- Ga2AlP3 in P3m1, (11-20) surface, 5.8 Å film: WC calculated minimum direct energy gap 0.605 eV
- Li3Zn2SbO6 in C2/m, (010) surface, 4.5 Å film: LDA surface energy γ 1.25 J/m²
- B2 PdCu in Pm-3m, (110) surface, 12.8 Å film: MACE-MPA-0 (machine-learned potential) surface energy γ 1.35 J/m²
- SrCd, (110) film, about 11 Å thick, with Ba for the outermost Sr: LDA (VWN) density of electronic states g(E) within roughly 0.2 eV on either side of the Fermi level 1.004 states/eV per atom
- Sn2CGe in P3m1, antimony-on-germanium substitution (SbGe), substituted fraction x = 1/9: PW91 (remark: doubtful: it includes the strain energy of another functional's geometry) substitution energy E_sub 0.60 eV
- BiPd2SrP in I4mm, (110) surface plane, 8.9 Å thick: LDA (remark: doubtful: the cells may differ in a second way, such as a distortion that only some of them made, so their differences needn't come from the stated change) density of electronic states g(E) within roughly 0.2 eV on either side of the Fermi level 0.379 states/eV per atom
- TiZrN in Pmn21, (100) surface plane, 4.7 Å thick: LDA work function Φ 3.64 eV
- Pd4CaBaAs4 in I4/mmm: r2SCAN cell volume per atom 20.7 A^3/atom